* orthorhombic LuYAl2O6 [Pmc21]: r2SCAN formation enthalpy -3.62 eV/atom
* cubic ordered Ba0.25Sr0.75 [Fm-3m]: r2SCAN average volume per atom 57.9 Å^3/atom